Q: What does hybrid DFT (HSE06) give for an As atom occupying a Se lattice site (As_{Se}) (site 3 of 3) in monoclinic Mg₂CdSe₃ in Cc, monoclinic (5.56% As substitution)?
A: The calculated widest gap near the Fermi level is 1.163 eV, the calculated gap between filled and empty levels is 0.967 eV, the net spin moment of the cell is 1 μB and the largest spin moment on one atom is 0.436 μB.

Task: estimate the hybrid DFT (HSE06) result for an O atom occupying a N lattice site (O_{N}) in tetragonal LiCa₂NSe in P4/mmm, tetragonal (site fraction 1/8).
Answer: calculated widest gap near the Fermi level 1.750 eV and calculated gap between filled and empty levels 0.000 eV

Q: What does r2SCAN+D3(BJ)-ATM give for rhombohedral In₇P₃As₄ in R3, rhombohedral?
A: The calculated widest gap near the Fermi level is 0.485 eV and the calculated gap between filled and empty levels is 0.485 eV.

Q: What does N12-SX give for orthorhombic CdHgS₂ in Pna2₁, orthorhombic?
A: The calculated widest gap near the Fermi level is 1.421 eV and the calculated gap between filled and empty levels is 1.421 eV.

Task: estimate the TASK result for orthorhombic Ge₃Si in Pmmn, orthorhombic.
Answer: calculated widest gap near the Fermi level 0.888 eV and calculated gap between filled and empty levels 0.888 eV

Task: estimate the hybrid DFT (HSE06) result for Pd substituting for In (next to 1 Cl and 5 I) in In4ClI3 in Cmmm (1 in 16) (remark: doubtful: the cells may differ in a second way, such as a distortion that only some of them made, so their differences needn't come from the stated change).
Answer: calculated widest gap near the Fermi level 1.194 eV and calculated gap between filled and empty levels 1.194 eV

Task: estimate the hybrid DFT (HSE06) result for a Si atom occupying a P lattice site (Si_{P}) (next to 3 B) in rhombohedral Al₂B₃P₄As in R3m, rhombohedral (site fraction 1/16).
Answer: calculated widest gap near the Fermi level 1.017 eV and calculated gap between filled and empty levels 0.000 eV

Task: estimate the hybrid DFT (HSE06) result for rhombohedral CdCr₂SnO₆ in R3, rhombohedral.
Answer: calculated widest gap near the Fermi level 3.514 eV, calculated gap between filled and empty levels 3.514 eV and largest spin moment on one atom 2.890 μB

Q: What does WC give for Sb substituting for Ge in Zr2TiGeO8 in P2 (1 in 4)?
A: The calculated widest gap near the Fermi level is 2.434 eV and the calculated gap between filled and empty levels is 0.165 eV.

Q: What does hybrid DFT (HSE06) give for tetragonal SrAgTeF in P4/nmm, tetragonal?
A: The calculated widest gap near the Fermi level is 2.233 eV and the calculated gap between filled and empty levels is 2.233 eV.

Task: estimate the DFT (r2SCAN) result for monoclinic UPb₂TeO₈ in P2₁/c, monoclinic.
Answer: calculated widest gap near the Fermi level 2.037 eV and calculated gap between filled and empty levels 2.037 eV

Q: What does HISS give for a sheet of MoSTe?
A: The calculated widest gap near the Fermi level is 1.792 eV and the calculated gap between filled and empty levels is 1.792 eV.

Q: What does DFT (r2SCAN) give for tetragonal Li₂BaSiTe₄ in I4̄2m, tetragonal?
A: The calculated widest gap near the Fermi level is 1.067 eV and the calculated gap between filled and empty levels is 1.067 eV.

Task: estimate the HISS result for a Ga atom occupying an Al lattice site (Ga_{Al}) in triclinic Cs₂Al₂P₂O₉ in P1̄, triclinic (site fraction 1/4).
Answer: calculated widest gap near the Fermi level 7.588 eV and calculated gap between filled and empty levels 7.588 eV

Q: What does MS-PBEl give for a neutral F monovacancy (v_{F}) (site 2 of 2) in monoclinic RbH₄VO₂F₄ in C2/c, monoclinic (24-atom supercell)?
A: The calculated widest gap near the Fermi level is 3.531 eV and the calculated gap between filled and empty levels is 0.000 eV.

Task: estimate the DFT-LDA result for monoclinic TlCuPSe₃ in P2₁/c, monoclinic.
Answer: calculated widest gap near the Fermi level 1.394 eV and calculated gap between filled and empty levels 1.394 eV